Computed values

[r²SCAN] CoNiGe2 (cobalt nickel germanide) (Pmn21): longest distance from Co to its first shell of neighbours = 2.890 Å
[PBEsol] CrCoBr4 (chromium cobalt bromide) (Cmmm), under 2 GPa: longest distance from Co to its first shell of neighbours = 2.522 Å, change in volume = -3.782 %
[PBE] LaYCo4P4 (lanthanum yttrium cobalt phosphide) (C2/m), (001) plane strained biaxially by +1%: longest distance from Co to its first shell of neighbours = 2.292 Å, strain normal to the (001) plane = -0.460 %
[PBEsol] Co4HfZrSi4 (cobalt hafnium zirconium silicide) (C2/m), uniaxial strain ∥ [100]: +3%: longest distance from Co to its first shell of neighbours = 2.245 Å, mean transverse strain = -0.756 %
[PBE] Co-Fe compound CoFe (C2/m), uniaxial strain ∥ [010]: +1.5%: longest distance from Co to its first shell of neighbours = 2.473 Å, mean transverse strain = -0.414 %
[PBE] CoRu3Si4 (cobalt ruthenium silicide) (Pm), uniaxial strain ∥ [100]: +1.5%: longest distance from Co to its first shell of neighbours = 2.435 Å, mean transverse strain = -0.507 %
[PBEsol] Mn-Co-Ni compound MnCoNi2 (Pmmm), uniaxial strain ∥ [100]: -2%: longest distance from Co to its first shell of neighbours = 2.466 Å, mean transverse strain = 0.468 %
[PBE] Fe3Co2 (C2/m), +2% biaxial strain in the (010) plane: longest distance from Co to its first shell of neighbours = 2.493 Å, strain normal to the (010) plane = -1.941 %
[PBE] CoPdSi2 (cobalt palladium silicide) (P21), (001) plane strained biaxially by +1.6%: longest distance from Co to its first shell of neighbours = 2.941 Å, strain normal to the (001) plane = -1.896 %
[PBEsol] La-Co compound La2Co3 (Cmce): longest distance from Co to its first shell of neighbours = 2.411 Å
[PBEsol] Fe-Co-Pt-Ni compound FeCoPtNi (Pm), uniaxial strain ∥ [100]: -0.75%: longest distance from Co to its first shell of neighbours = 2.870 Å
[PBEsol] Co2Ni2SiGe3 (Pm), -0.8% biaxial strain in the (001) plane: longest distance from Co to its first shell of neighbours = 2.861 Å, strain normal to the (001) plane = 0.859 %
[PBEsol] Co3Cu3Sn2 (Pmm2), -2.25% uniaxial strain along [010]: longest distance from Co to its first shell of neighbours = 2.804 Å, mean transverse strain = 0.865 %
[PBE] CoMnAs2 (Pmn21): longest distance from Co to its first shell of neighbours = 2.922 Å
[PBE] W2CoPtP2 (tungsten cobalt platinum phosphide) (Pmn21), (001) plane strained biaxially by -0.5%: longest distance from Co to its first shell of neighbours = 2.187 Å, strain normal to the (001) plane = 0.460 %
[PBEsol] Co-Ag-Cu compound CoAg2Cu (Pmm2), (001) plane strained biaxially by +3%: longest distance from Co to its first shell of neighbours = 2.758 Å, strain normal to the (001) plane = -2.962 %